DFT results

hydroxylated α-cristobalite SiO2(101) (single silanols, 4.9 OH/nm²), band of the Si-O stretch of O bonded to Ru and Si (one mode per cell) at the reacting site before the step O-Ru(EtCp)* + N2H4 → O-Ru(NHNH2)* + EtCpH (earlier: Ru(EtCp)(dmpd) binds at O-H and loses dmpd as Hdmpd; dmpd = 2,4-dimethylpentadienyl), 1.6 nm² supercell by rev-vdW-DF2 => ⟨d⟩ of the stretching bonds 1.604 Å